When RuO₄ adsorbed on θ-TaN(0001) terminated by a complete layer of NH at the sites of the next N (coverage 1.12 per nm², intact) is calculated with rev-vdW-DF2 (remark: an idealized termination; a bond of the surface opens), the shortest bond from adsorbate O to surface Ta is 1.96 Å.